DFT results

r²SCAN+rVV10 run on Sr4Ni3Bi8 (P-4m2) finished: mean atoms-in-molecules (AIM) basin volume for Sr = 20.2 Å³, mean atoms-in-molecules (AIM) basin volume for Ni = 16.8 Å³, mean atoms-in-molecules (AIM) basin volume for Bi = 37.9 Å³
r²SCAN+rVV10 run on triclinic C20H22CdN8O6 (P-1) finished: DOS effective mass m_d* of the conduction band = 5.0 m0, effective conduction band density of states (300 K) = 2.8e+20 cm⁻³, energy of the next conduction band above the lowest one = 0.01 eV, hole eff. mass = 8.0 m0, hole DOS mass m_dh = 6.9 m0, effective density of states in the valence band at 300 K = 4.6e+20 cm⁻³
r²SCAN+rVV10 run on Sr7Sb3N2 (I4/mmm) finished: Sb 5s electron count per atom (filled states) = 1.8, normalized first moment of the occupied Sb 5s projected density of states about E_F = -7.84 eV, Sb 5p electron count per atom (filled states) = 4.9, normalized first moment of the occupied Sb 5p projected density of states about E_F = -0.94 eV, N 2p electron count per atom (filled states) = 4.8, normalized first moment of the occupied N 2p projected density of states about E_F = -0.91 eV
r²SCAN+rVV10 run on K4YU3S8 (R-3m) finished: E_f = -1.88 eV per atom
r2SCAN run on Nb14IrPt (Cmmm) finished: E_f = -0.21 eV per atom
r2SCAN run on cubic ScNiRuAl (F-43m) finished: ħω_p = 2.60 eV, v_F,rms = 4.45 ×10⁵ m/s, ρλ = 36.3 ×10⁻¹⁶ Ω m²
r²SCAN+U run on monoclinic Mn2AsPO7 (Cm) finished: average on-site plus induced spin moment μ_s per Mn = 5 μ_B
r2SCAN run on trigonal LiAgTc2O8 (P-3m1) finished: computed energy band gap = 2.44 eV
r2SCAN run on tetragonal ZrMnRu2 (P4/mmm) finished: reflectivity (450 nm) = 51 %, reflectivity (550 nm) = 51 %, reflectivity (633 nm) = 51 %, reflectivity (650 nm) = 51 %
r2SCAN run on tetragonal Sr8In (I4/mmm) finished: volume = 48.6 Å³/atom
r2SCAN run on orthorhombic Ag2Ta2O3F6 (P2_12_12_1) finished: E_f = -2.71 eV per atom
r2SCAN run on Sr2PO3N (Pnma) finished: electric field gradient V_zz at P = -5.25 ×10²¹ V/m², η of the EFG at P = 0.13, electric field gradient V_zz at N = 2.60 ×10²¹ V/m², η of the EFG at N = 0.25, magnitude of e²qQ/h at the N site = 1.29 MHz, highest-frequency N NQR line = 1.05 MHz